Calculated properties

rock-salt titanium mononitride (Fm3̄m)
functional: r2SCAN meta-GGA
density of states within about 0.2 eV of the Fermi level: 0.397 states/eV per atom
mean Fermi velocity: 7.454 10⁵ m/s

Fe₃HgNi₄ (Pmmm), +1.6% (001) biaxial strain
functional: DFT (PBE)
volume: 12.6 Å³ per atom

MoS₂Te₂W (P6̄m2)
functional: rVV10
volume: 22.3 Å³ per atom

Al₄Cr₃Ni₉ (P4/mmm)
functional: DFT (PBE)
net magnetic moment: 0.68 μB per atom

CuAl (P-6m2), -0.75% uniaxial strain along [0001]
functional: EAM (force field)
lowest optical phonon at the zone centre (negative if imaginary): 159.6 cm⁻¹

Ga₅InN₆ (P3m1), +1% (0001) biaxial strain
functional: r2SCAN meta-GGA
lattice constant a: 3.270 Å
lattice constant c: 15.83 Å
density: 6.201 g/cm³
mean distance to the nearest neighbour: 1.961 Å
shortest distance from N to its first shell of neighbours: 1.927 Å
longest distance from N to its first shell of neighbours: 2.182 Å

LaO₆Sc₂Y (P3̄m1), +0.75% (0001) biaxial strain
functional: DFT-LDA
strain normal to the (0001) plane: -0.816 %

MnO₆Sr₂V (P4/mmm)
functional: DFT (PBE)
net magnetic moment: 0.28 μB per atom